| Formula | Space group | System | Method | Remark | Result |
|---|---|---|---|---|---|
| first intermediate in the aqueous cleavage of the Si-N bond of Si(NH2)2F-N(SiH3)2 (a cluster model of silicon nitride) by HO2⁻ (keeping its O-O bond) | - | 3 further explicit waters, etchant at 1 mol/L, associative path; at this point: adduct | ωB97M-V/SMD//B3LYP-D4 | - | Si-N Wiberg bond order (bond to the leaving group) 0.69; intrinsic atomic orbital charge on the central Si 1.77 e; intrinsic atomic orbital charge on the leaving N -1.32 e; Si-O Wiberg bond order (new bond) 0.51 |
| amorphous In-Zn oxide (In:Zn = 1:3) | - | In atom (neighbours O at 2.10, 2.19, 2.20, 2.21 and 2.37 Å; nearest metal Zn at 3.02 Å; 2.1 Å from the defect) at an O vacancy holding one H (charge 0; as H on metal; the missing O was bonded to 1 In and 3 Zn; nearest metals Zn at 1.6 Å, In at 2.1 Å, Zn at 2.1 Å, Zn at 2.1 Å and Zn at 3.1 Å) | LAK on r2SCAN geometries | not checked against measurements; a learned potential made the glass; it may ionize in a larger cell; the isotropic part lacks core polarization; this form is never the stable one in HSE06 | isotropic ¹¹⁵In hyperfine coupling 748 MHz; principal ¹¹⁵In hyperfine value (smallest in size) 718 MHz; principal ¹¹⁵In hyperfine value (middle in size) 721 MHz; principal ¹¹⁵In hyperfine value (largest in size) 805 MHz |
| amorphous GeSe | - | reaction Ge-Se + CH3OH → Ge-OCH3 + H-Se of one molecule with one Ge-Se bond, at one 2.36 Å bond picked for a low transition state, with the attacked Ge bonded to 4 Se, and the leaving Se to 2 Ge at an angle of 97° to the bond, in the product | r2SCAN+rVV10 | a learned potential made the glass | distance from the attacked Ge to the leaving Se 3.65 Å; distance from the attacked Ge to the molecule's O 1.79 Å; distance from the molecule's O to the transferred H 4.10 Å; distance from the leaving Se to the transferred H 1.49 Å |
| α-quartz SiO2 | P3221 | C on O's site next to P on Si's site, net spin 1 μB at charge 0 and 0 μB at charge -1 | HSE06 hybrid DFT | - | transition level above valence band (0/-1) 5.06 eV; transition level below conduction band (0/-1) 2.76 eV |
| AuAl2 | Fm-3m | Ni migration by the vacancy mechanism, on Al's site, paired with a vacancy of Al | r2SCAN meta-GGA | this method missed its lab check; an upper bound | activation energy of diffusion at a fixed vacancy concentration 0.75 eV |
| the reaction Ta(CH3)2(NH)Cl* → Ta(CH3)(NH)Cl* + CH3* on N-terminated ε-TaN(10-11) | - | - | rev-vdW-DF2 | this method puts whole depositions too far uphill | reaction energy (each species adsorbed separately) -0.59 eV |
| β-Si3N4(0001) covered with NH2 (6.0 nm⁻²) and NH (6.0 nm⁻²) | - | band of the C-H stretch of CH3 bonded to N (one mode per cell) at the reacting site after the step N-Hf(NH2)(NEtMe)2* + NH3 → N-Hf(NH2)2(NEtMe)* + HNEtMe (earlier: Hf(NEtMe)4 binds at N-H and loses NEtMe as HNEtMe, then NH3 replaces the grafted group's NEtMe with NH2, releasing HNEtMe), 1.5 nm² surface cell | DFT (PBEsol) | the product may have lower forms | mean length of the stretching bonds 1.113 Å |
| tetragonal GeSi3 | P-4m2 | P(i) center, chemically ordered alloy | HSE06 hybrid DFT | a lower state may be missing; a charge may not be stable; this method missed its lab check on levels | zero phonon line (hole capture at charge 0) 0.46 eV |
| amorphous In-Ga oxide (In:Ga = 1:2) | - | O atom (neighbours Ga at 2.02 Å (which has 5 O), Ga at 2.04 Å (5 O), In at 2.17 Å (5 O), In at 2.24 Å (5 O); 2.66 Å from the defect) at an O vacancy holding one H (charge -1; as H on metal; the missing O was bonded to 3 In and 1 Ga; nearest metals Ga at 1.8 Å, In at 2.2 Å, In at 2.4 Å, In at 2.7 Å and Ga at 2.8 Å) | LAK on r2SCAN geometries | such values missed their lab check; a learned potential made the glass; metals trap two of the electrons, and in HSE06 such forms are almost never as stable as charge +1; includes a lasting rearrangement of the glass | quadrupole coupling C_Q of ¹⁷O -1.90 MHz; field-gradient asymmetry η 0.81 |
| gaseous YCl3 | - | name: yttrium trichloride | binary-encounter-Bethe (BEB) theory on G0W0 levels//ωB97X-D3(BJ) | not checked against measurements | total electron-impact ionization cross section at 12 eV 0.0420 Å²; total electron-impact ionization cross section at 15 eV 2.45 Å²; total electron-impact ionization cross section at 20 eV 6.19 Å²; total electron-impact ionization cross section at 30 eV 10.7 Å²; total electron-impact ionization cross section at 50 eV 14.1 Å²; total electron-impact ionization cross section at 70 eV 14.6 Å² |
| In-Ga-Zn oxide (amorphous, 1:1:4 metal atomic ratio) | - | Ga atom (bonded to 4 O; 3.27 Å from the defect) at interstitial H (charge +1; as a hydroxyl; nearest metals Zn at 2.4 Å, Ga at 2.4 Å, Zn at 2.6 Å, In at 2.7 Å and Ga at 3.3 Å) | r2SCAN meta-GGA | not checked against measurements; a learned potential made the glass; includes a lasting rearrangement of the glass; without the cell's charged background, about 0.2 eV higher per unit of positive charge; with the core hole its sign may differ | initial-state Ga 1s binding-energy shift (relative to its element's mean in the defect-free film) -0.48 eV; initial-state Ga 1s binding-energy shift (relative to the same atom without the defect) -0.13 eV |
| gas-phase reaction Co(acac)2 + SiHCl3 → Co(SiCl3)(acac) + Hacac | - | Hacac: acetylacetone (enol), acac: acetylacetonate | ωB97M-V//ωB97X-D3(BJ) | - | Eckart tunneling factor at the highest transition state (100 °C) 1; Eckart tunneling factor at the highest transition state (200 °C) 1; Eckart tunneling factor at the highest transition state (300 °C) 1; Eckart tunneling factor at the highest transition state (400 °C) 1 |